Crystal  Space group  Functional  Remark  Result
C<sub>22</sub>H<sub>15</sub>F<sub>2</sub>O<sub>6</sub>P  P1  rVV10  -  shear modulus (Hill average) 4.41 GPa; Young's modulus (Hill average) 11.71 GPa; Poisson's ratio (Hill average) 0.328
Cd<sub>3</sub>ZnS<sub>3</sub>Se  P4/mmm  PET-MAD-S 1.6 (machine-learned potential)  -  shear modulus (Hill average) 37.16 GPa; Young's modulus (Hill average) 96.71 GPa; elastic constant C11 127.4 GPa; elastic constant C12 55.06 GPa; elastic constant C13 56.98 GPa; elastic constant C33 137.2 GPa
PbH<sub>2</sub>S<sub>2</sub>  P-3m1  r²SCAN+rVV10  -  shear modulus (Hill average) 7.22 GPa; Young's modulus (Hill average) 19.34 GPa; elastic constant C11 37.09 GPa; elastic constant C12 24.39 GPa; elastic constant C13 13.35 GPa
NaCaP  F-43m  GGA-PBEsol  -  shear modulus (Hill average) 24.81 GPa; Young's modulus (Hill average) 61.62 GPa; elastic constant C11 79.06 GPa; elastic constant C12 20.11 GPa; elastic constant C44 22.11 GPa
Ti4RuRh  P4/mmm  PET-OMat-S (machine-learned potential)  -  shear modulus (Hill average) 74.92 GPa; Young's modulus (Hill average) 193.8 GPa; elastic constant C11 263.4 GPa; elastic constant C12 108.8 GPa; elastic constant C13 105.6 GPa; elastic constant C33 243.2 GPa
TlGaF<sub>6</sub>  R-3  vdW-DF-cx  -  shear modulus (Hill average) 24.03 GPa; Young's modulus (Hill average) 60.53 GPa; elastic constant C11 70.97 GPa; elastic constant C12 15.91 GPa; elastic constant C13 33.49 GPa
ScSb  P213  PET-OMat-S (machine-learned potential)  -  shear modulus (Hill average) 41.39 GPa; Young's modulus (Hill average) 103.0 GPa; elastic constant C11 133.5 GPa; elastic constant C12 33.92 GPa; elastic constant C44 36.58 GPa; Poisson's ratio (Hill average) 0.244
TiRhAgSn  F-43m  PET-MAD-S 1.6 (machine-learned potential)  doubtful: the cell is unstable against strain in DFT  shear modulus (Hill average) 16.33 GPa; Young's modulus (Hill average) 47.30 GPa; elastic constant C11 160.2 GPa; elastic constant C12 148.3 GPa; elastic constant C44 31.17 GPa; Poisson's ratio (Hill average) 0.448